DFT results

Calculations on the complex formed by a substitutional gold dopant and interstitial sodium in elemental silicon (charge -1, spin 1/2, about C1 symmetry, nucleus: Si with 4 Si at 2.33 to 2.36 Å, 5.94 Å from the atom with the most spin) with hybrid DFT (HSE06) (remark: the isotropic part lacks core polarization) yield a principal ²⁹Si hyperfine value (smallest in size) of -18.7 MHz, a principal ²⁹Si hyperfine value (middle in size) of -19.3 MHz and a principal ²⁹Si hyperfine value (largest in size) of -29.7 MHz.